Calculated properties

Pt5Ga (C2/m, #12) | r2SCAN | ⟨d_NN⟩ (Ga site, 12-fold coordination) 2.743 Å
AgIn2Ga (Cm, #8) | PBEsol | ⟨d_NN⟩ (Ga site, 12-fold coordination) 3.071 Å